Compound  Symmetry  Functional  E_form [eV per atom]
FeLuO3  No. 185  r2SCAN+U  -2.84
Cs2F2OZn  No. 63  r²SCAN  -2.29